Computed values

When the reaction H(surface) + 1/2 Cl2(g) → Cl(surface) + 1/2 H2(g) on Ge(111), with one H on each top Ge atom, after replacing 2.4 H per nm² by Cl (1.25 nm² cell) is calculated with RPBE//r²SCAN+rVV10 (remark: r2SCAN+rVV10 missed its lab check on metals), the mean energy change of the reaction on going from zero to this coverage is -1.46 eV.